- ordered Sr₀.₇₅Ca₀.₂₅S in P4/mmm, (110) facet, 8.8 Å thick film: r2SCAN+D3(BJ)-ATM IP 4.76 eV
- RuCu₃Al₄ in P4/mmm, neutral copper antisite on the ruthenium site (CuRu), 32-atom cell, chemical potentials of the pure elements: rev-vdW-DF2 (remark: doubtful: it includes the strain energy of another functional's geometry) E_f 0.92 eV
- Mg₃Ru₂Ga₃ in P6̄2m: HSE06 electronic DOS in a window of about ±0.4 eV centered on the Fermi energy 0.367 states/eV per atom
- Y₃O₄Cl in Cmcm: DD-RSH-CAM calculated width of the largest electronic gap close to EF 7.265 eV, calculated E_LUMO − E_HOMO 7.265 eV
- SrCu3Si2 in P63/mmc: r2SCAN+D3(BJ) electronic DOS in a window of about ±0.4 eV centered on the Fermi energy 0.343 states/eV per atom
- Ti6ZnGa in Pm-3: TM electronic DOS in a window of about ±0.4 eV centered on the Fermi energy 1.170 states/eV per atom
- TmNiSb in F-43m, (110) surface, 4.4 Å film: PBEsol electronic DOS in a window of about ±0.2 eV centered on the Fermi energy 3.501 states/eV per atom, spin polarization P close to the Fermi level -79.46 %, largest local magnetic moment (spin contribution) 1.334 Bohr magnetons
- Ta2Mo2C3 in C2/m: OFR2 electronic DOS in a window of about ±0.2 eV centered on the Fermi energy 0.414 states/eV per atom
- Sn₂Pt₂S₅Se₃ in Pm, neutral selenium vacancy (VSe) (site 2 of 3), 24-atom cell, chemical potentials of the pure elements: PET-MAD-S 1.6+D3(BJ) (machine-learned potential) E_f 2.23 eV
- Zr3Ti2TaN6 in C2/m, (010) surface, 4.7 Å film: PBEsol workfunction 3.15 eV
- Ta₃WMo₂ in Cmmm, (100) facet, 6.9 Å thick film: r2SCAN+SOC (remark: doubtful) electronic DOS in a window of about ±0.2 eV centered on the Fermi energy 1.044 states/eV per atom
- Ba₂IrPt₃Ge₄ in P4̄m2: r2SCAN electronic DOS in a window of about ±0.4 eV centered on the Fermi energy 0.523 states/eV per atom
- Cs₃GaAs₂ in C2/c: PBEsol+D3(BJ) electron effective mass m* 0.24 m0
- Y2ScGaN4 in C2/m: TASK calculated width of the largest electronic gap close to EF 1.493 eV, calculated E_LUMO − E_HOMO 1.493 eV
- ScAg₃Al₂ in P6₃/mmc, neutral interstitial carbon atom (Cᵢ), 36-atom cell, chemical potentials of the pure elements: LDA (remark: doubtful: it includes the strain energy of another functional's geometry) E_f 0.88 eV
- BaLa₂SnO₆ in P2₁/c, titanium on the tin site (TiSn), 1 in every 4 substituted: r2SCAN substitution energy E_sub -4.37 eV